At the LDA level, RbUAuTe₃ [Cmcm, no. 63] (remark: doubtful: it includes the strain energy of another functional's geometry) shows an enthalpy of formation of -0.59 eV atom⁻¹.

At the r2SCAN+D3(BJ) level, an atomically thin sheet of ordered GaSe₀.₇₅S₀.₂₅ [Cm, no. 8] (1 monolayer) (remark: doubtful) shows a hole effective mass (harmonic mean over directions) of 3.056 m₀.

According to HSE06, Au substituting for Ag (site 6 of 6) in Ag2Cu [P3m1] (1 in 24) has an electronic density of states near the Fermi level (within about 0.4 eV) of 0.226 states/eV per atom.

According to HSE06, a slab cut parallel to the (010) plane of SrLa₅Ag₆ (roughly 8 Å in thickness, a {110} face of the cubic parent, outermost silver substituted with magnesium) has a calculated energy gap of 0.00 eV.

According to r2SCAN+rVV10, the (010) Y₆PSe₃S₂ surface [C2/m, no. 12] (slab thickness = 11.8 Å) has a surface formation energy of 1.20 J m-2.

At the GW (G0W0 from HSE06) level, In₂GaAl₃P₆ [C2, no. 5] shows a calculated max. energy gap near EF of 2.114 eV and a calculated energy of the lowest unoccupied state relative to the highest occupied state of 2.114 eV.

At the SCAN level, Li₂PdI₆ [P3̄1m, no. 162] shows a hole effective mass (harmonic mean over directions) of 0.686 m₀.

According to r²SCAN, the (010) Ni₂CuAl₄ surface [Amm2, no. 38] (slab thickness = 4.1 Å) has an electronic density of states near the Fermi level (within about 0.2 eV) of 0.597 states/eV per atom.

According to r²SCAN, the Ta_Y defect in A-type yttrium sesquioxide (1/18 substitution) has an energy of substitution of 5.54 eV.

According to PET-OMat-S (machine-learned potential), a neutral Ir-on-Ga antisite (next to 6 Ga and 8 Ir) in HfIr6Ga5 [Immm] (24-atom cell, from the pure elements) has a defect formation energy of 1.30 eV.

At the SevenNet-0 (machine-learned potential) level, the Cl_N defect (site 8 of 8) in Ta₂W₅MoN₈ [P1, no. 1] (1/16 substitution) shows an energy of substitution of 4.04 eV.

At the HSE06 level, the Y_La[0] defect in La₆YS₈ [I4/mmm, no. 139] (30-atom cell, chemical potentials of the pure elements) (remark: doubtful: it includes the strain energy of another functional's geometry) shows a defect formation energy of 0.45 eV.

According to MS1, scheelite-type europium(III) vanadate has a highest spin moment of any atom of 5.057 μB.

According to r2SCAN-L, the Al_Si defect in HfSn₂SiO₈ [I4̄m2, no. 119] (1/4 substitution) has a calculated max. energy gap near EF of 2.667 eV and a calculated energy of the lowest unoccupied state relative to the highest occupied state of 0.041 eV.

At the PBEsol+SOC level, a slab cut parallel to the (001) plane of Sc₂N (thickness of about 7 Å, with substitution of the outermost Sc by Ti) shows a net magnetization of 0.13 μB/atom.

According to r²SCAN, TbZrSb [I4/mmm, no. 139] has a volume of 25.6 Å³ per atom.